[ωB97X-D3(BJ)] gaseous TeCl3, name: tellurium trichloride: ZPE = 0.087 eV
[ωB97X-D3(BJ)] gaseous BiI2⁻, triplet, anion of: bismuth diiodide: ZPE = 0.017 eV
[ωB97X-D3(BJ)] gaseous In(C5Me5), name: (pentamethylcyclopentadienyl)indium: ZPE = 6.052 eV
[ωB97X-D3(BJ)] gaseous Ti(NMe2)2(OH), name: bis(dimethylamido)(hydroxo)titanium: ZPE = 4.799 eV
[ωB97X-D3(BJ)] gaseous SiH3(CH2tBu)⁺, doublet, cation of: (neopentyl)silane: ZPE = 4.714 eV
[ωB97X-D3(BJ)] gaseous Se(SH)2⁻, doublet, anion of: bis(sulfanyl)selenium: ZPE = 0.475 eV, smallest harmonic wavenumber = 101 cm^-1, harmonic wavenumber of the highest-frequency mode = 2742 cm^-1
[ωB97X-D3(BJ)] gaseous TeS⁻, doublet, anion of: tellurium monosulfide: ZPE = 0.027 eV, vibrational wavenumber in the harmonic approximation = 441 cm^-1
[ωB97X-D3(BJ)] gaseous TaCl5(PH3)⁻, doublet, anion of: pentachloro(phosphine)tantalum: ZPE = 0.919 eV
[ωB97X-D3(BJ)] gaseous HfF3Cl, name: chlorotrifluorohafnium: ZPE = 0.194 eV, smallest harmonic wavenumber = 126 cm^-1, harmonic wavenumber of the highest-frequency mode = 674 cm^-1
[ωB97X-D3(BJ)] gaseous Ir(MeCp)(CO), name: carbonyl(methylcyclopentadienyl)iridium (remark: a ground state's spin is unsure): ZPE = 3.283 eV
[ωB97X-D3(BJ)] gaseous TaF(OH)⁺, triplet, cation of: fluoro(hydroxo)tantalum: ZPE = 0.408 eV
[ωB97X-D3(BJ)] gaseous CH2C≡CH⁺, singlet, cation of: propargyl radical: ZPE = 1.172 eV, smallest harmonic wavenumber = 257 cm^-1, harmonic wavenumber of the highest-frequency mode = 3377 cm^-1
[ωB97X-D3(BJ)] gaseous SeS2⁻, doublet, anion of: selenium disulfide: ZPE = 0.072 eV
[ωB97X-D3(BJ)] gaseous IrMe(CO)⁻, doublet, anion of: carbonyl(methyl)iridium: ZPE = 1.143 eV, harmonic wavenumber of the highest-frequency mode = 3031 cm^-1
[ωB97X-D3(BJ)] gaseous CoI3, name: cobalt triiodide: ZPE = 0.059 eV
[ωB97X-D3(BJ)] gaseous ScCl3(NCMe), name: (acetonitrile)trichloroscandium: ZPE = 1.393 eV